Calculated properties

When M'-YTaO$_4$ (space group P2/c, monoclinic) ((100) biaxial strain, ε = -1.5%) is calculated with DFT (PBEsol), the effective mass of electrons is 1.61 m_e. We ran r2SCAN meta-GGA on BaSnP2O8 (space group C2/m) and found that its effective mass of electrons is 0.63 m_e. When hexagonal ordered MoSe$_{0.5}$Te$_{1.5}$ (space group P-6m2, hexagonal) (ordered, space group P3m1, 15% unlike pairs) is calculated with DFT-LDA, the effective mass of electrons is 0.66 m_e. When monoclinic ordered Mg$_{0.5}$Zn$_{0.5}$O (space group Cm, monoclinic) ((100) biaxial strain, ε = +2%) is calculated with r2SCAN meta-GGA, the effective mass of electrons is 0.30 m_e. When a 2D sheet of AgBiCl$_4$ (uniaxial ε = +2% along the shortest lattice translation) is calculated with DFT (PBE) (remark: doubtful), the effective mass of electrons is 0.65 m_e. When a 2D sheet of ordered Ge$_{0.5}$Sn$_{0.5}$I$_2$ (+1.5% equibiaxial in-plane strain) is calculated with DFT (PBE), the effective mass of electrons is 0.26 m_e. When rhombohedral Ba$_2$SrZr$_2$Nb$_2$O$_{12}$ (space group R-3m, rhombohedral) is calculated with DFT (PBEsol) (remark: doubtful: the result may have an error that comes from the set-up or the analysis), the effective mass of electrons is 0.57 m_e. We ran vdW-DF-cx on a 2D sheet of WMoS$_2$Te$_2$ (+2% equibiaxial in-plane strain) and found that its effective mass of electrons is 0.41 m_e. When orthorhombic HfZrSi$_2$O$_8$ (space group Pmm2, orthorhombic) (at 7.5 GPa) is calculated with DFT (PBEsol), the effective mass of electrons is 0.39 m_e. When rhombohedral ordered Na$_{0.25}$Li$_{1.75}$O (space group R-3m, rhombohedral) is calculated with DFT-LDA, the effective mass of electrons is 0.48 m_e. We ran r2SCAN+D3(BJ) on monoclinic WMo$_3$S$_6$Se$_2$ (space group Cm, monoclinic) (remark: doubtful) and found that its effective mass of electrons is 0.60 m_e. When MnSbO3 (space group C2/c) (spins ferromagnetic) is calculated with PBEsol+U (remark: doubtful: the gap is so narrow that the bands may be inverted), the effective mass of electrons is 0.84 m_e. When K2SeBr6 (space group Fm-3m) (-1% uniaxial strain along [110]) is calculated with r2SCAN meta-GGA (remark: doubtful), the effective mass of electrons is 0.36 m_e. We ran DFT (PBE) on monoclinic LaLuTa$_2$O$_8$ (space group C2, monoclinic) ((100) plane strained biaxially by -3.6%, remaining dimensions unchanged) and found that its effective mass of electrons is 1.47 m_e. When hexagonal BN ((0001) biaxial strain, ε = -4.5%) is calculated with r2SCAN+rVV10, the effective mass of electrons is 0.54 m_e. When BaCaZr2O6 (space group P4/mmm) (on the lattice of SrCaZr2O6) is calculated with DFT-LDA, the effective mass of electrons is 0.48 m_e. When tetragonal CsKMgSe$_2$ (space group P-4m2, tetragonal) is calculated with r2SCAN meta-GGA, the effective mass of electrons is 0.32 m_e. We ran DFT (PBE) on a 2D sheet of ordered W$_{0.5}$Mo$_{0.5}$Te$_2$ (remark: doubtful) and found that its effective mass of electrons is 0.51 m_e. We ran DFT (PBEsol) on Pb2HfSnO6 (space group P4/mmm) and found that its effective mass of electrons is 0.30 m_e. When orthorhombic Cs$_2$Pt$_3$S$_2$Se$_2$ (space group Fmm2, orthorhombic) (+1.5% axial strain in the [100] direction) is calculated with DFT-LDA (remark: doubtful), the effective mass of electrons is 0.95 m_e. We ran DFT (PBE) on orthorhombic Y$_2$Sc$_3$Al$_2$N$_7$ (space group Imm2, orthorhombic) (remark: doubtful) and found that its effective mass of electrons is 0.31 m_e. We ran DFT (PBEsol) on AlTaO4 (space group Cmc21) (+0.75% biaxial strain in the (001) plane) (remark: doubtful) and found that its effective mass of electrons is 2.19 m_e. We ran DFT (PBEsol) on orthorhombic BaTiS$_2$H$_2$ (space group Pmm2, orthorhombic) and found that its effective mass of electrons is 0.48 m_e. We ran DFT (PBE) on cubic CsPbBr3 (space group Pm-3m) (+1.5% biaxial strain in the (001) plane, other dimensions held) and found that its effective mass of electrons is 0.24 m_e.